Calculated properties

crystal & space group & case & functional & remark & result \\
\hline
Hf$_{3}$O$_{8}$Ti & Immm, orthorhombic & (0 1 0)-oriented surface, 10.1 Å thin film & DFT (PBEsol) & - & mean distance to the nearest neighbour 1.955 Å; distance between the film's outermost nuclei 9.370 Å; shortest distance between two atoms 1.847 Å \\
CdI2-type hafnium(IV) selenide & - & sheet, 1L nanosheet & DFT (PBEsol) & - & electron affinity 5.10 eV \\
BAs (boron monoarsenide) & P6$_{3}$/mmc, hexagonal & sheet, 4-layer stack & rev-vdW-DF2 & doubtful & work function 5.16 eV \\
MoSSe$_{3}$Ta & P3m1, trigonal & Se$_{\mathrm{S}}^{0}$ center, simulation box of 24 atoms & optB88-vdW & doubtful & density of states within about 0.4 eV of the Fermi level 0.360 states/eV per atom \\
RuIrNiSi6 & Imm2 & (100) surface, 5.8 Å film & DFT (PBEsol) & - & calculated band gap 0.00 eV \\
Ge2SiN4 & Cc & neutral N vacancy (site 4 of 4), 28-atom cell & r2SCAN+D3(BJ) & - & net spin moment of the cell 1 μB; largest spin moment on one atom 0.101 μB \\
AlBrCl$_{5}$Cs$_{2}$In & I4mm, tetragonal & - & DFT (PBE) & - & volume 33.0 Å³ per atom \\
Co$_{2}$HfSi$_{2}$ & I4/mmm, tetragonal & (1 0 0)-oriented surface, 3.7 Å thin film & DFT (PBE) & - & surface energy 2.31 J/m² \\
Hf$_{3}$N$_{6}$Nb$_{2}$Zr & P3m1, trigonal & O$_{\mathrm{N}}$ center (site 2 of 6), 1 out of 18 & MACE-MPA-0 (machine-learned potential) & - & substitution energy -1.29 eV \\
Cd$_{4}$MgSe$_{2}$Te$_{3}$ & I$\bar{4}$m2, tetragonal & (1 0 0)-oriented surface, 4.5 Å thin film & vdW-DF & doubtful: it includes the strain energy of another functional's geometry & surface energy 0.30 J/m² \\
Hf$_{2}$N$_{5}$Zr$_{3}$ & C2/m, monoclinic & V$_{\mathrm{Zr}}^{0}$ center (site 1 of 2), 30-atom cell, μ$_{i}$ = μ$_{i}$(pure element) & DFT-LDA & doubtful: it includes the strain energy of another functional's geometry & formation energy 3.26 eV \\
S$_{3}$Se$_{2}$Te$_{3}$Zn$_{8}$ & Pm, monoclinic & - & optB86b-vdW & doubtful: it includes the strain energy of another functional's geometry & formation energy -0.62 eV per atom \\
AlCZr$_{2}$ MAX phase & - & V$_{\mathrm{Al}}^{0}$ center, simulation box of 32 atoms & DFT (PBEsol) & - & density of states within about 0.4 eV of the Fermi level 0.469 states/eV per atom \\
tetragonal yttrium oxide chloride & P4/nmm, tetragonal & (1 0 0)-oriented surface, 5.9 Å thin film & DFT (PBE) & - & mean distance to the nearest neighbour 2.347 Å; distance between the film's outermost nuclei 5.810 Å; shortest distance between two atoms 2.175 Å \\
Ge$_{2}$NbSi$_{2}$W & Cm, monoclinic & - & PET-OMAD-S (machine-learned potential) & - & lowest optical phonon at the zone centre (negative if imaginary) 147.4 cm⁻¹ \\
Al$_{3}$As$_{4}$Ga$_{3}$P$_{2}$ & P3m1, trigonal & Mg$_{\mathrm{Al}}$ center (next to 1 As and 3 P), 1 out of 9 & DFT (PBE) & doubtful: it includes the strain energy of another functional's geometry & substitution energy 0.56 eV \\